DFT results

O-deficient site (V_O) with added F close to the a-Al2O3/a-In3GaZn2O8 interface, 1.3 Å into the amorphous In3GaZn2O8 from interface 1
functional: HSE
remark: one site in one model; a nearby site is lower; a lower state of another sort isn't counted; a lower structure may be missing; not checked against measurements
energy to release F to an interstitial site 5.9 Å into amorphous In3GaZn2O8, Fermi level at the VBM of amorphous In3GaZn2O8: 1.34 eV
F dissociation energy to interstitial F 5.9 Å into a-In3GaZn2O8, EF at mid-gap of a-In3GaZn2O8: 1.34 eV
binding energy (positive if bound) relative to interstitial F 5.9 Å into the amorphous In3GaZn2O8, Fermi level at the CBM of amorphous In3GaZn2O8: 1.34 eV